First-principles data

crystal & space group & case & method & remark & result \\
\hline
gaseous CF3CH2CF3 & - & name: 1,1,1,3,3,3-hexafluoropropane & ωB97M-V//ωB97X-D3(BJ) & - & adiabatic IE 12.61 eV \\
β-Si₃N₄ & - & C_N-v_N complex, lowest-energy configuration for each charge state & r2SCAN meta-GGA & not checked against measurements & relaxation volume in charge state -1 with the Fermi level at the valence band maximum 1.0 Å³; relaxation volume in charge state -1 with the Fermi level at the conduction band minimum -1.3 Å³ \\
amorphous In-Ga-Zn oxide (In:Ga:Zn = 4:1:1) & - & O atom (of a hydroxyl; neighbours In at 2.07 Å (which has 6 O), In at 2.21 Å (4 O), In at 2.54 Å (7 O); H at 0.973 Å; 0.97 Å from the defect) at interstitial H (charge -1; as a hydroxyl; nearest metals In at 2.4 Å, In at 2.5 Å, In at 2.8 Å, In at 2.9 Å and In at 2.9 Å) & LAK ΔSCF on r²SCAN geometries & a learned potential made the glass; it may ionize in a larger cell; metals trap two of the electrons, and in HSE06 such forms are almost never as stable as charge +1; includes a lasting rearrangement of the glass; without the cell's charged background, about 0.2 eV higher per unit of positive charge & O 1s core-level shift (CLS) from the mean O binding energy in the pristine film 1.71 eV \\
fluorine interstitial (F_i) in amorphous In-Ga oxide with In:Ga = 3:1 & - & defect charge -1, fluoride anion with one Ga–F bond of 2.02 Å and two In–F bonds of 2.39 and 2.44 Å & r2SCAN meta-GGA & a learned potential made the glass & ω_max of the defect (harmonic, host fixed) 328 cm-1; net charge on that F (Bader partitioning) -0.80 e \\
gaseous Nb(OEt)3 & - & name: triethoxoniobium & ωB97M-V//ωB97X-D3(BJ) & - & multiplicity of the electronic ground state 1 \\
beta-Ga₂O₃ & #12 & F_O-v_Ga complex, charge +1, spin 3/2, on the Ga site with 4 O at a mean 1.84 Å and the O site with 3 Ga at a mean 1.91 Å, about Cs symmetry, nucleus: Ga with 6 O at 1.91 to 2.06 Å, 3.42 Å from the atom with the most spin, mean of 2 alike & PBEsol on HSE06 geometries & the ground state is unsure & Voronoi spin population of the atom -0.005 electrons \\
Cl-terminated Si(001)-(2×1) & - & reaction SiH3(g) + Cl* → SiH3Cl(g) (abstraction by a radical) at a surface Ge atom next to Si, cell cross-section 2.36 nm² parallel to the surface & HSE06-D3(BJ)//r²SCAN+rVV10 & not checked against measurements & reaction energy from separated reactants to separated products -1.00 eV; reaction energy ΔE, separated reactants → adsorbed products (before desorption) -1.34 eV; energy of desorption of the gaseous product 0.34 eV \\
H–N bond cleavage in adsorbed NH on Rh(211), leaving H* and N* & - & - & optB88-vdW//rev-vdW-DF2 & the same calculation in rev-vdW-DF2 missed its lab check & barrier height from the adsorbed reactant to the transition state 1.11 eV \\
methylated amorphous SiO₂ with 2.8 × 10¹⁴ Si-CH₃/cm² and 1.4 × 10¹⁴ OH/cm² (SiOCH model) & - & (tert-butylimido)tris(dimethylamido)tantalum adsorbed, cell footprint 1.45 nm² & transition-state theory on HSE06-D3(BJ)//r²SCAN+rVV10 & not checked against measurements; one patch of a glass that a learned potential made; the slab may have a lower form & activation energy for molecular desorption from the Arrhenius equation at 250 °C 1.00 eV; common logarithm of k_des in s⁻¹ for the molecularly adsorbed species leaving intact at 150 °C 10.1; common logarithm of k_des in s⁻¹ for the molecularly adsorbed species leaving intact at 250 °C 12.4 \\
organosilicate glass (SiCOH) with CH3/Si = 1 (Si₂₂C₂₂O₃₃H₆₆ model) & - & reaction Si-O + HCl → Si-Cl + H-O of one molecule with one Si-O bond, at a typical Si–O–Si linkage of 149°, breaking bond 1.61 Å, target Si bonded to 3 O and 1 C, leaving O to 2 Si & r²SCAN on r²SCAN+rVV10 geometries & not checked against measurements; the glass is a bond-switching model & energy of the molecular precursor state relative to the gas-phase molecule plus the empty glass -0.28 eV \\
MgO (100) surface, no adsorbates & - & reaction Mg(hfac)2* + 2 H* (on O) → Mg vacancy holding 2 H + Mg(hfac)2(g) at a top Mg atom (originally bonded to 5 O), simulation cell with a 1.41 nm² cross-section parallel to the surface & HSE06-D3(BJ)//r²SCAN+rVV10 & not checked against measurements; a state may be metastable; crowded by its periodic images & ΔE_des of the etch product 3.38 eV \\
surface reaction CH₂C(CH)CH₂(ads) + O(ads) → CH₂C(C)CH₂(ads) + OH(ads) on Ru(0001) & - & - & rev-vdW-DF2 & - & C-H bond length in the transition state (breaking bond) 1.48 Å; r(H···O) of the newly forming bond in the transition structure 1.27 Å; magnitude of the imaginary vibrational wavenumber at the saddle point, slab kept rigid 1624 cm-1; net QTAIM charge on the adsorbate in the transition state -1.32 e; ZPE difference between transition state and initial state -0.13 eV \\
gas-phase ion-pair formation e⁻ + SnCpMe3 → SnMe3⁺ + Cp⁻ + e⁻ & - & - & PBE0-D3(BJ)//ωB97X-D3(BJ) & not checked against measurements & thermodynamic threshold (T = 0 K) 6.96 eV \\
gas-phase dissociative electron attachment e⁻ + GaMeI2 → GaI2⁻ + CH3 & - & - & B2GP-PLYP-D3(BJ)//ωB97X-D3(BJ) & not checked against measurements & thermodynamic threshold (T = 0 K) -0.17 eV \\
amorphous In-Ga mixed oxide with a molar In-to-Ga ratio of 1:5 & - & O atom (bonded to 1 In and 2 Ga; 2.70 Å from the defect) at an O vacancy (charge 0; the missing O was bonded to 3 Ga; nearest metals Ga at 1.5 Å, Ga at 1.6 Å, Ga at 2.2 Å, Ga at 3.5 Å and Ga at 3.9 Å) & r2SCAN meta-GGA & not checked against measurements; a learned potential made the glass; with the core hole its sign may differ & initial-state oxygen 1s core-electron binding energy minus its mean value in the film without defects -0.19 eV; initial-state contribution to the O 1s binding energy shift, referenced to the same atom with no defect present -0.13 eV \\
the gas-phase dissociative electron attachment e⁻ + InFI → InF + I⁻ & - & - & B2GP-PLYP-D3(BJ)//ωB97X-D3(BJ) & not checked against measurements & thermodynamic threshold (T = 0 K) -2.17 eV \\
pristine monoclinic ZrO₂(1̄11) & - & F atom (bonded to Zr of the surface) of reacted hexafluorobutadiene (split into C4F4 (on O and Zr) and 2 × F (on Zr)), surface coverage 0.75 nm⁻² & r²SCAN ΔSCF on r²SCAN+rVV10 geometries & not checked against measurements; other products may be lower & F 1s core-level shift relative to F bonded to C in gas-phase C₄F₆ (heavy-atom neighbor at 1.31 Å) -5.99 eV; initial-state part of the F 1s shift (relative to F bonded to C in gaseous C4F6, 1.31 Å from its heavy neighbour) -3.88 eV; final-state (screening) part of the F 1s shift (relative to F bonded to C in gaseous C4F6, 1.31 Å from its heavy neighbour) -2.11 eV \\
the reaction cyclo[C(CH2CH3)CH2CH2CHCHCH]* → cyclo[C(CH2CH3)CH2CHCHCHCH]* + H* on Mo(111) & - & - & harmonic transition-state theory on rev-vdW-DF2 & this method missed its lab check on barriers & log10 of the forward rate constant in s⁻¹ at 200 °C 11.1; log10 of the forward rate constant in s⁻¹ at 300 °C 11.4; log10 of the forward rate constant in s⁻¹ at 400 °C 11.6; log10(k_rev/s⁻¹) at 300 °C, per site at unit coverages 8.0; log10 γ at 300 °C, γ = reaction probability per gas-surface collision 0.0 \\
clean (101) face of TiO₂ in the anatase structure & - & Cl atom (bonded to Ti of the surface) of reacted MoOCl4 (split into Cl3MoO (on O and Ti) and Cl (on Ti)), surface coverage 0.86 nm⁻² & r²SCAN on r²SCAN+rVV10 geometries & other products may be lower & Q_Bader of Cl (ground state) -0.56 e; q_Bader(Cl) with the core hole (hole charge included) 0.07 e; change in adsorbate Bader electron population from the ground state to the core-hole state (overestimates electron transfer) 0.27 \\
H₃PO₄ + Si(OH)₂(GeH₃)₂ → Si(OH)₂(GeH₃)(OP(O)(OH)₂) + GeH₄ in water & - & pure water as a continuum only, non-dissociated solutes at 1 mol/L & ωB97M-V/SMD//B3LYP-D4 & checked against only a few measurements & reaction free energy at 25 °C -107.0 kJ mol⁻¹; electronic reaction energy -109.2 kJ mol⁻¹ \\
first intermediate in the aqueous cleavage of the Si-O bond of SiF2-O in the ring SiF2O(SiH2O)2 (a cluster model of strained SiO2) by water & - & 3 further explicit waters, in pure water, associative path; at this point: adduct & ωB97M-V/SMD//B3LYP-D4 & - & Si-O Wiberg bond order (bond to the leaving group) 0.68; intrinsic atomic orbital (IAO) charge on the Si center 1.98 e; net atomic charge of the leaving O from IAO population analysis -1.03 e \\
diamond cubic Si & Fd-3m & C on Si's site next to interstitial N, in its lowest form at each charge & DD-r²SCAN & - & (0/-) thermodynamic transition level above the valence band edge 0.91 eV; d(E_T − E_V)/dp, 0/-1 level 34 meV/GPa; pressure coefficient of E_C − ε(0/-1) -51 meV/GPa \\
near-interface regular Zn–O bond, a-Al₂O₃ on a-InGa₃Zn₂O₈ & - & 0.5 Å into the amorphous InGa3Zn2O8 from interface 2, total charge 0, reaction: among the atoms of Zn-O + H2O, a step that breaks O-Al, Al-O and O-H and forms In-O, O-Al and O-H & HSE06 hybrid DFT & one path at one site in one model; a more direct path may be much lower; not checked against measurements & forward reaction barrier 0.53 eV; reverse barrier 0.28 eV \\
aqueous conversion of [CeF2(H2O)6]⁺ (dodecahedral, doublet) to [CeF2(H2O)5]⁺ (pentagonal bipyramidal, doublet) & - & any H2O consumed or released counted as liquid water & r²SCAN-D4/SMD//B3LYP-D4 with no outer waters & not checked against measurements; Ce's f orbital was held fixed, which can move it by several kJ/mol & standard free energy change ΔG° at 25 °C 5.4 kJ mol⁻¹ \\